{"formula": "purple gold (AuAl2)", "sg": "Fm-3m, #225", "case": "one P atom captured by the Al monovacancy", "xc": "PBEsol on rescaled r2SCAN geometries", "remark": "not checked against measurements; the lowest interstitial has a host atom off its site, which may take a high barrier to reach; in the undisturbed crystal it would dissolve less, bind to vacancies more strongly and perhaps move faster", "log₁₀ cv for 50% P trapping at 100 °C (cv in vacancies per host atom)": -30.7, "log₁₀ cv for 50% P trapping at 400 °C (cv in vacancies per host atom)": -16.8, "log₁₀ cv for 50% P trapping at 800 °C (cv in vacancies per host atom)": -10.4}
{"formula": "OsAl", "sg": "Pm-3m, #221", "case": "one P atom captured by the Os monovacancy", "xc": "PBEsol on rescaled r2SCAN geometries", "remark": "not checked against measurements", "log₁₀ cv for 50% P trapping at 100 °C (cv in vacancies per host atom)": -68.1, "log₁₀ cv for 50% P trapping at 400 °C (cv in vacancies per host atom)": -38.4, "log₁₀ cv for 50% P trapping at 800 °C (cv in vacancies per host atom)": -24.6}